{"formula": "isolated neutral Os–Ir atom pair", "case": "lowest electronic state found, relative to the separate atoms", "xc": "scalar-relativistic LDA", "remark": "not checked against measurements; lacks spin-orbit coupling, which matters here", "interatomic potential energy U(r) at r = 1.1 Å [eV]": 176.9, "interatomic potential energy U(r) at r = 1.2 Å [eV]": 104.7, "interatomic potential energy U(r) at r = 1.3 Å [eV]": 60.27, "interatomic potential energy U(r) at r = 1.4 Å [eV]": 32.96, "interatomic potential energy U(r) at r = 1.5 Å [eV]": 16.26, "interatomic potential energy U(r) at r = 1.6 Å [eV]": 6.151}